Calculated properties

Zr2Zn3 (001) (Cmcm) (4.2 Å slab) was studied in DFT (LDA), where its work function equals 3.31 eV.
The (110) surface of Co2Pd2Ni (I4mm) (5.5 Å film) was studied in DFT (r2SCAN), where its work function equals 4.69 eV.
La6GeTe3S2 (010) (C2/m) (12.9 Å slab) was studied in DFT-PBEsol, where its work function equals 2.64 eV.
Within EV93, a free-standing 2D crystal of VSnSe4 (C2/m) (1 layer thick) is found to have a work function of 5.12 eV.
Within HISS, a (100) film of WIr3 (about 9 Å thick ({0001} on the underlying hexagonal axes)) is found to have a work function of 5.60 eV.
Within r²SCAN+SOC, BaPt3 (11-20) (R-3m) (9.1 Å slab) is found to have a work function of 3.83 eV.
TiCoGe (100) (Pnma) (12.3 Å slab) was studied in DFT (r2SCAN), where its work function equals 2.86 eV.
A (110)-oriented film of SrCa2Al (thickness ≈ 8 Å, indices referred to the ordered cell, Y substituted for the outermost Ca) was studied in AM05, where its work function equals 2.36 eV.
Within HISS, a neutral Se vacancy (V_Se) in a sheet of Zr2TiSe6 (36 atoms per supercell) (remark: doubtful: this k-mesh is coarse for a metal) is found to have a work function of 4.96 eV.
Within vdW-DF-C09, Ta2MoCo (110) (P4/mmm) (6.7 Å slab) is found to have a work function of 4.34 eV.
TiW (010) (Cmme) (6.8 Å slab) was studied in DFT (r2SCAN), where its work function equals 4.73 eV.
Within DFT (r2SCAN), IrIn3 (010) (Pnma) (4.2 Å slab) is found to have a work function of 4.07 eV.
Within vdW-DF3-opt2, a (010)-oriented film of Sc3In2Se6 (thickness t ≈ 12 Å (ordered-cell indices)) is found to have a work function of 5.20 eV.
A (0001)-oriented film of MgAg3Zn3 (thickness ≈ 9 Å, indices referred to the ordered cell, Hg substituted for the outermost Ag) was studied in vdW-DF, where its work function equals 3.21 eV.
A (110)-oriented film of Pt4Pd5Zn4 (thickness ≈ 14 Å, indices referred to the ordered cell, Ir substituted for the outermost Pt) was studied in DFT-PBEsol, where its work function equals 5.04 eV.
The (110) surface of Ta3Mo2 (I4/mmm) (6.8 Å film) was studied in N12, where its work function equals 4.40 eV.
Ca2Zn3Ge (110) (Pmc21) (11.4 Å slab) was studied in DFT (LDA), where its work function equals 3.89 eV.
The (10-10) surface of SrAu2AgZn2 (P-3m1) (3.9 Å film) was studied in DFT-PBEsol, where its work function equals 4.40 eV.
Within DFT-PBEsol, CoNiSi2 (001) (P21) (8.8 Å slab) is found to have a work function of 4.77 eV.
Zr3C2 (11-20) (R-3m) (5.0 Å slab) was studied in r²SCAN+SOC, where its work function equals 3.07 eV.
The (001) surface of Pt5Ni4 (C2/m) (7.6 Å film) was studied in DFT (r2SCAN), where its work function equals 4.77 eV.
Within DFT-PBEsol, a free-standing 2D crystal of HfTaNb2S8 is found to have a work function of 5.55 eV.
Within HSE03, a (11-20) film of Ba2AgSi (about 9 Å thick (on the ordered crystal's own axes), with Au for the outermost Ag) is found to have a work function of 2.47 eV.
In4GaTe5 (001) (Immm) (10.8 Å slab) was studied in DFT (r2SCAN), where its work function equals 4.54 eV.